compound & space group & experiment & theory & E$_{form}$ [eV/atom] \\
\hline
ZnEu$_2$BaO$_5$ & Pnma & - & HSEsol & -2.69 \\
lithium tungstate & R-3 & formation enthalpy = -1603 kJ/mol, or -2.373 eV/atom & LDA & -2.48 \\